According to DFT (PBEsol), ZrIn$_{2}$Ga in #123 has a lowest optical phonon at the zone centre (negative if imaginary) of 91.14 cm⁻¹, a resistivity from phonons at 300 K (in the basal plane) of 16.23 μΩ cm, a resistivity from phonons at 300 K (along c) of 23.04 μΩ cm, an electron-phonon coupling constant λ of 0.473 and an electrons' mean free path at 300 K of 8.879 nm.

At the HSE06 hybrid DFT level, SrIrGe2 in R-3m shows a lowest optical phonon at the zone centre (negative if imaginary) of -53.06 cm⁻¹.

According to MACE-MPA-0 (machine-learned potential), Cs3Li3Sb2 in R-3m has a lowest optical phonon at the zone centre (negative if imaginary) of 34.40 cm⁻¹.

At the r2SCAN meta-GGA level, AgZn$_{3}$InSe$_{5}$ in #1 (in the AgZn$_{3}$InS$_{5}$ lattice) shows a lowest optical phonon at the zone centre (negative if imaginary) of 13.01 cm⁻¹.

At the DFT (PBEsol) level, Ti$_{3}$W$_{2}$ in #166 shows a lowest optical phonon at the zone centre (negative if imaginary) of 116.7 cm⁻¹.

According to MACE-MPA-0+D3(BJ) (machine-learned potential), PbMnBr$_{2}$I$_{2}$ in #12 (in the PbCdBr$_{2}$I$_{2}$ lattice) has a lowest optical phonon at the zone centre (negative if imaginary) of 39.82 cm⁻¹.

According to r²SCAN+D3(BJ), CdSnF$_{6}$ in #149 (in the MgSnF$_{6}$ lattice) has a lowest optical phonon at the zone centre (negative if imaginary) of 36.64 cm⁻¹, a mean electronic relative permittivity of 2.401, a long-wavelength refractive index (mean over directions) of 1.550 and a birefringence (extraordinary less ordinary index) of 0.005.

At the r2SCAN meta-GGA level, InGeSb$_{2}$ in #166 (in the InSnSb$_{2}$ lattice) shows a lowest optical phonon at the zone centre (negative if imaginary) of 38.90 cm⁻¹.

According to DFT (PBEsol), Na$_{3}$TaS$_{2}$Se$_{2}$ in #42 has a lowest optical phonon at the zone centre (negative if imaginary) of 60.36 cm⁻¹, a mean electronic relative permittivity of 5.402 and a long-wavelength refractive index (mean over directions) of 2.324.

At the r2SCAN meta-GGA level, BeHgZnS$_{3}$ in #44 ((100) in-plane biaxial strain of +1.5%) shows a lowest optical phonon at the zone centre (negative if imaginary) of 32.75 cm⁻¹, a mean electronic relative permittivity of 6.308 and a long-wavelength refractive index (mean over directions) of 2.512.

At the PET-MAD-S 1.6 (machine-learned potential) level, Hf2GaSb3 in P-4m2 (at 4.5 GPa) shows a lowest optical phonon at the zone centre (negative if imaginary) of 73.22 cm⁻¹.

According to DFT (PBEsol), MgAg2TiSe4 in I-4 (+1.5% shear strain between [110] and [001]) has a lowest optical phonon at the zone centre (negative if imaginary) of 22.80 cm⁻¹, a mean electronic relative permittivity of 8.851 and a long-wavelength refractive index (mean over directions) of 2.975.

At the r2SCAN meta-GGA level, rhombohedral BaBiO$_{3}$ (under biaxial strain of +2.25% in the (11$\bar{2}$0) plane, other dimensions fixed) (remark: doubtful: the cells may differ in a second way, such as a distortion that only some of them made, so their differences needn't come from the stated change) shows a lowest optical phonon at the zone centre (negative if imaginary) of 51.41 cm⁻¹.

According to HSE06 hybrid DFT, OsPd$_{5}$ in #65 has a lowest optical phonon at the zone centre (negative if imaginary) of 118.6 cm⁻¹.

At the PET-OMat-S (machine-learned potential) level, V5Co in P4/mmm shows a lowest optical phonon at the zone centre (negative if imaginary) of 94.43 cm⁻¹.

At the HSE06 hybrid DFT level, ordered Ga$_{0.4}$Al$_{0.6}$P in #119 (at 3 gigapascals) shows a lowest optical phonon at the zone centre (negative if imaginary) of 92.42 cm⁻¹.

At the PET-MAD-S 1.6 (machine-learned potential) level, Y$_{2}$GaTe in #166 shows a lowest optical phonon at the zone centre (negative if imaginary) of 103.2 cm⁻¹.

At the DFT (PBEsol) level, ordered CaCuAs$_{0.5}$Sb$_{0.5}$ in #187 ((10$\bar{1}$0) in-plane biaxial strain of +1.2%) shows a lowest optical phonon at the zone centre (negative if imaginary) of 54.72 cm⁻¹.

According to HSE06 hybrid DFT, Ti$_{2}$Ni in #140 (in the Hf$_{2}$Ni lattice) has a lowest optical phonon at the zone centre (negative if imaginary) of -41.25 cm⁻¹.

At the DFT (PBEsol) level, ScAu$_{5}$ in #123 shows a lowest optical phonon at the zone centre (negative if imaginary) of 56.25 cm⁻¹, a resistivity from phonons at 300 K (in the basal plane) of 11.36 μΩ cm, a resistivity from phonons at 300 K (along c) of 20.51 μΩ cm, an electron-phonon coupling constant λ of 0.344 and an electrons' mean free path at 300 K of 10.58 nm.

At the r2SCAN meta-GGA level, Pb$_{3}$CdS$_{4}$ in #12 shows a lowest optical phonon at the zone centre (negative if imaginary) of 46.93 cm⁻¹.

At the PET-MAD-S 1.6 (machine-learned potential) level, Ca$_{3}$Al$_{2}$As$_{4}$ in #15 ((010) in-plane biaxial strain of +1.2%) shows a lowest optical phonon at the zone centre (negative if imaginary) of 64.14 cm⁻¹.

According to HSE06 hybrid DFT, ScAgNiSn in F-43m has a lowest optical phonon at the zone centre (negative if imaginary) of 86.80 cm⁻¹.

At the r2SCAN meta-GGA level, Hf3TiRh4Sb4 in P-43m shows a lowest optical phonon at the zone centre (negative if imaginary) of 104.5 cm⁻¹.